Simulation summary

Ba2PtSi3 in Pmm2 / DFT (r2SCAN) / elastic constant (C44): 32.3 GPa / elastic constant (C55): 43.7 GPa / elastic constant (C66): 37.7 GPa
Mn2NiIn in F-43m / DFT (r2SCAN) / volume: 14.9 Å³/atom
IrSc₃Y₃Ge₂ in Amm2 / DFT (r2SCAN) / electrons per atom (filled shells, Ge 4s): 1.4 / band centre from the Fermi level (filled shells, Ge 4s): -8.38 eV / electrons per atom (filled shells, Ge 4p): 3.4 / band centre from the Fermi level (filled shells, Ge 4p): -2.13 eV
Mn₂Te₃ in P2₁/m / DFT (r2SCAN) (remark: metallic, and in good metals electrons carry most of the heat) / bulk over shear modulus: 2.43 / longitudinal sound speed: 3.04 km/s / transverse sound speed: 1.57 km/s / mean sound speed: 1.76 km/s / Debye temperature: 175 K / minimum lattice thermal conductivity: 0.38 W/(m K)
potassium indium tungstate in P-3m1 / r2SCAN+SOC / valence spin splitting: 0.00 meV / valence spin splitting coefficient α: 0.00 eV Å / conduction spin splitting: 0.00 meV / conduction spin splitting coefficient α: 0.00 eV Å
Pt₆Pd₅Rh in Immm / DFT (r2SCAN) / mean Bader basin volume (Rh): 13.7 Å³ / mean Bader basin volume (Pd): 13.9 Å³ / mean Bader basin volume (Pt): 16.2 Å³
C14 Be₂Cr / DFT (r2SCAN) / distance to the next valence band of its spin: 0.86 eV
PtCr₃P₄ in Pm / DFT (r2SCAN) / mean Bader charge (Cr): 0.99 e / mean Bader charge (Pt): -0.32 e / mean Bader charge (P): -0.67 e
ordered NiSb₀.₅As₁.₅ in Pm / DFT (r2SCAN) / interband ε2 (0.5 eV): 31 / interband ε2 (0.75 eV): 24 / interband ε2 (1 eV): 23 / interband ε2 (1.25 eV): 24 / interband ε2 (1.5 eV): 28 / interband ε2 (2 eV): 34
Re₆Ba₂S₁₁ in R-3c / DFT (r2SCAN) / formation energy: -1.06 eV/atom
Pm₂PrNa₃S₆ in C2/m / DFT (r2SCAN) / distance to the next valence band: 0.00 eV
SrRhCuIn in R3m / DFT (r2SCAN) / interband ε2 (3 eV): 6.5 / interband ε2 (5 eV): 3.9
ThBaTl₂Se₄ in P2/m / r2SCAN+rVV10 / quadrupole coupling size (Th): 1320 MHz / highest NQR line (Th): 350 MHz
Fe₄MgP₁₂ in Im-3 / DFT (r2SCAN) / mean spins with what they induce (Fe): 0.53 μB
C₁₁H₁₅N₅S in P-1 / hybrid DFT (HSE06) / computed least direct gap: 4.10 eV / computed band gap with spin-orbit coupling: 4.08 eV
Bi₅O₇F in P-1 / r2SCAN+rVV10 / field gradient Vzz (F): -2.81 ×10²¹ V/m² / field gradient's asymmetry (F): 0.58